DFT results

lanthanum(III) tungstate in P-421m, gap: HSE06, wavelength: 589, thickness: 500 by r²SCAN with independent particles and HSE06's gap, at 589 nm => refractive index at 589 nm, if that lies below the direct gap 1.82, birefringence at 589 nm, if that lies below the direct gap 0.024
ordered Cu2MgHf0.5Ti0.5O4 in C2, gap: HSE06, wavelength: 589, thickness: 500 by r²SCAN with independent particles and HSE06's gap, at 589 nm => refractive index at 589 nm, if that lies below the direct gap 2.41, birefringence at 589 nm, if that lies below the direct gap 0.149
calcium peroxide in I4/mmm, gap: own, wavelength: 589, thickness: 500 by r²SCAN with independent particles and r²SCANh's gap, at 589 nm => refractive index at 589 nm, if that lies below the direct gap 1.81, birefringence at 589 nm, if that lies below the direct gap 0.167
O4Sc2Sn in Pnma by an independent-particle absorption spectrum (r²SCAN, shifted to HSE06's gap) => refractive index at 589 nm, if that lies below the direct gap 2.47, theoretical height of the onset of absorption above the band gap 0.11 eV, birefringence at 589 nm 0.218, refractive index at 589 nm 2.47
Cr2GdO6Sb in Pc, gap: HSE06, wavelength: 589, thickness: 500 by r²SCAN with independent particles and HSE06's gap, at 589 nm => refractive index at 589 nm, if that lies below the direct gap 2.42, birefringence at 589 nm, if that lies below the direct gap 0.077
Ge15S8Se28Si3 in P222, gap: own, wavelength: 589, thickness: 500 by r²SCAN with independent particles and HSEsol's gap, at 589 nm => refractive index at 589 nm, if that lies below the direct gap 2.31, birefringence at 589 nm, if that lies below the direct gap 0.402
Mg2O8Ti3 in P-1, gap: G0W0, wavelength: 589, thickness: 500 by r²SCAN with independent particles and G0W0's gap, at 589 nm => refractive index at 589 nm, if that lies below the direct gap 2.08, birefringence at 589 nm, if that lies below the direct gap 0.217
BiFe2GdO6 in Pmc21, gap: HSE06, wavelength: 589, thickness: 500 by r²SCAN with independent particles and HSE06's gap, at 589 nm => refractive index at 589 nm, if that lies below the direct gap 2.53, birefringence at 589 nm, if that lies below the direct gap 0.026
O26Sn7Ti6 in C2/c, gap: HSE06, wavelength: 589, thickness: 500 by r²SCAN with independent particles and HSE06's gap, at 589 nm => refractive index at 589 nm, if that lies below the direct gap 2.20, birefringence at 589 nm, if that lies below the direct gap 0.047
Mg6NbO8 in Cmme, gap: G0W0, wavelength: 589, thickness: 500 by r²SCAN with independent particles and G0W0's gap, at 589 nm => refractive index at 589 nm, if that lies below the direct gap 1.92, birefringence at 589 nm, if that lies below the direct gap 0.335
Br3O3Ta2 in Pmmm, gap: G0W0, wavelength: 589, thickness: 500 by r²SCAN with independent particles and G0W0's gap, at 589 nm => refractive index at 589 nm, if that lies below the direct gap 2.04, birefringence at 589 nm, if that lies below the direct gap 0.236
Ca3HgO12Ti4 in P21/m, gap: own, wavelength: 589, thickness: 500 by r²SCAN with independent particles and r²SCANh's gap, at 589 nm => refractive index at 589 nm, if that lies below the direct gap 2.44, birefringence at 589 nm, if that lies below the direct gap 0.042
LaO6Ta3 in P6322, gap: HSE06, wavelength: 589, thickness: 500 by r²SCAN with independent particles and HSE06's gap, at 589 nm => refractive index at 589 nm, if that lies below the direct gap 2.96, birefringence at 589 nm, if that lies below the direct gap 0.866
CaLa2ZnTi2O9 in P21/c, gap: HSE06, wavelength: 589, thickness: 500 by r²SCAN with independent particles and HSE06's gap, at 589 nm => refractive index at 589 nm, if that lies below the direct gap 2.21, birefringence at 589 nm, if that lies below the direct gap 0.013
TiWMoO8 in P21, gap: HSE06, wavelength: 589, thickness: 500 by r²SCAN+rVV10 with independent particles and HSE06's gap, at 589 nm => refractive index at 589 nm, if that lies below the direct gap 2.55, birefringence at 589 nm, if that lies below the direct gap 0.214
ordered Sr0.5Ca0.5O2 in C2/m, gap: HSE06, wavelength: 589, thickness: 500 by r²SCAN with independent particles and HSE06's gap, at 589 nm => refractive index at 589 nm, if that lies below the direct gap 1.78, birefringence at 589 nm, if that lies below the direct gap 0.179
LiInTe2 in Pmc21, gap: G0W0, wavelength: 589, thickness: 500 by r²SCAN+rVV10 with independent particles and G0W0's gap, at 589 nm => refractive index at 589 nm, if that lies below the direct gap 2.71, birefringence at 589 nm, if that lies below the direct gap 0.030
RbTeO3 in I4mm, gap: HSE06, wavelength: 589, thickness: 500 by r²SCAN with independent particles and HSE06's gap, at 589 nm => refractive index at 589 nm, if that lies below the direct gap 2.54, birefringence at 589 nm, if that lies below the direct gap 0.902
cristobalite-like GeSe2 in I-42d, gap: HSE06, wavelength: 589, thickness: 500 by r²SCAN+rVV10 with independent particles and HSE06's gap, at 589 nm => refractive index at 589 nm, if that lies below the direct gap 2.94, birefringence at 589 nm, if that lies below the direct gap 0.048
HgTi2O5 in P-1, gap: HSE06, wavelength: 589, thickness: 500 by r²SCAN with independent particles and HSE06's gap, at 589 nm => refractive index at 589 nm, if that lies below the direct gap 2.29, birefringence at 589 nm, if that lies below the direct gap 0.277
potassium dititanate in C2/m, gap: HSE06, wavelength: 589, thickness: 500 by r²SCAN with independent particles and HSE06's gap, at 589 nm => refractive index at 589 nm, if that lies below the direct gap 1.86, birefringence at 589 nm, if that lies below the direct gap 0.139
As10O12S12 in R-3m, gap: HSE06, wavelength: 589, thickness: 500 by r²SCAN with independent particles and HSE06's gap, at 589 nm => refractive index at 589 nm, if that lies below the direct gap 2.19, birefringence at 589 nm, if that lies below the direct gap 0.009
GeNi3O6 in R3, gap: HSE06, wavelength: 589, thickness: 500 by r²SCAN+U with independent particles and HSE06's gap, at 589 nm => refractive index at 589 nm, if that lies below the direct gap 3.43, birefringence at 589 nm, if that lies below the direct gap 0.262